At the r2SCAN meta-GGA level, CoH6Nd (space group R-3m) shows a field gradient Vzz (Co) of -1.58 ×10²¹ V/m², a field gradient's asymmetry (Co) of 0.00, a quadrupole coupling size (Co) of 16.0 MHz, a highest NQR line (Co) of 3.43 MHz, a field gradient Vzz (H) of 1.08 ×10²¹ V/m² and a field gradient's asymmetry (H) of 0.36.

At the r²SCAN+U level, CrO6SnTi (space group P42nm) shows a field gradient Vzz (Cr) of -8.61 ×10²¹ V/m², a field gradient's asymmetry (Cr) of 0.48, a quadrupole coupling size (Cr) of 31.2 MHz, a highest NQR line (Cr) of 16.2 MHz, a field gradient Vzz (Ti) of 3.01 ×10²¹ V/m² and a field gradient's asymmetry (Ti) of 0.29.

At the r2SCAN meta-GGA level, F6PdY (space group P-1) shows a field gradient Vzz (Y) of -8.20 ×10²¹ V/m² and a field gradient's asymmetry (Y) of 0.09.

According to r2SCAN meta-GGA, Cu2InY3 (space group P4/mmm) has a field gradient Vzz (Cu) of 0.91 ×10²¹ V/m², a field gradient's asymmetry (Cu) of 0.00, a quadrupole coupling size (Cu) of 4.82 MHz, a highest NQR line (Cu) of 2.41 MHz, a field gradient Vzz (In) of -8.07 ×10²¹ V/m² and a field gradient's asymmetry (In) of 0.00.

At the r2SCAN meta-GGA level, CoIO6Ra (space group P312) shows a field gradient Vzz (I) of 4.36 ×10²¹ V/m², a field gradient's asymmetry (I) of 0.00, a quadrupole coupling size (I) of 72.6 MHz, a highest NQR line (I) of 21.8 MHz, a field gradient Vzz (O) of 12.7 ×10²¹ V/m² and a field gradient's asymmetry (O) of 0.79.

According to r2SCAN meta-GGA, LaNbSn (space group P4/nmm) has a field gradient Vzz (La) of -2.05 ×10²¹ V/m², a field gradient's asymmetry (La) of 0.00, a quadrupole coupling size (La) of 10.2 MHz, a highest NQR line (La) of 2.19 MHz, a field gradient Vzz (Nb) of 1.29 ×10²¹ V/m² and a field gradient's asymmetry (Nb) of 0.00.

At the r²SCAN+rVV10 level, PSe3Te3Y8 (space group R-3m) shows a field gradient Vzz (P) of -0.28 ×10²¹ V/m², a field gradient's asymmetry (P) of 0.00, a field gradient Vzz (Te) of 3.92 ×10²¹ V/m², a field gradient's asymmetry (Te) of 0.71, a field gradient Vzz (Se) of 0.67 ×10²¹ V/m² and a field gradient's asymmetry (Se) of 0.75.

At the r2SCAN meta-GGA level, CdCuF6Rb (space group Imma) shows a field gradient Vzz (Rb) of -1.63 ×10²¹ V/m², a field gradient's asymmetry (Rb) of 0.73, a quadrupole coupling size (Rb) of 5.28 MHz, a highest NQR line (Rb) of 2.86 MHz, a field gradient Vzz (Cu) of 5.70 ×10²¹ V/m² and a field gradient's asymmetry (Cu) of 0.02.

According to r2SCAN meta-GGA, Ti2WZr (space group P4/mmm) has a field gradient Vzz (Zr) of -6.16 ×10²¹ V/m², a field gradient's asymmetry (Zr) of 0.00, a quadrupole coupling size (Zr) of 26.2 MHz, a highest NQR line (Zr) of 7.86 MHz, a field gradient Vzz (Ti) of 1.72 ×10²¹ V/m² and a field gradient's asymmetry (Ti) of 0.00.

At the r2SCAN meta-GGA level, CrCuSe4Sn (space group Imma) shows a field gradient Vzz (Cu) of 0.22 ×10²¹ V/m², a field gradient's asymmetry (Cu) of 0.44, a quadrupole coupling size (Cu) of 1.16 MHz, a highest NQR line (Cu) of 0.599 MHz, a field gradient Vzz (Cr) of 0.47 ×10²¹ V/m² and a field gradient's asymmetry (Cr) of 0.28.

According to r2SCAN meta-GGA, Hf2VAl3 (space group R-3m) has a field gradient Vzz (Hf) of 6.74 ×10²¹ V/m², a field gradient's asymmetry (Hf) of 0.00, a quadrupole coupling size (Hf) of 549 MHz, a highest NQR line (Hf) of 118 MHz, a field gradient Vzz (V) of 2.67 ×10²¹ V/m² and a field gradient's asymmetry (V) of 0.00.

At the r2SCAN meta-GGA level, BaGePt2Si (space group P4/nmm) shows a field gradient Vzz (Ba) of 4.16 ×10²¹ V/m², a field gradient's asymmetry (Ba) of 0.00, a quadrupole coupling size (Ba) of 23.7 MHz, a highest NQR line (Ba) of 11.9 MHz, a field gradient Vzz (Ge) of -8.77 ×10²¹ V/m² and a field gradient's asymmetry (Ge) of 0.00.